Calculations on orthorhombic MgPd<sub>2</sub>Sn<sub>2</sub>(101) [Pmmn] with r²SCAN (remark: on (101), nearest to Mg and Pd) yield an E<sub>a</sub>(CO<sub>2</sub>(g) dissociative adsorption, r2SCAN) of 0.68 eV, a r2SCAN E<sub>act</sub> for CO<sub>2</sub>_ads dissociation of 1.36 eV, a r2SCAN transition-state energy for CO<sub>2</sub> dissociation of 0.68 eV and a dissociative chemisorption energy of CO<sub>2</sub> with fragments on neighbouring sites at the r²SCAN level of 0.05 eV.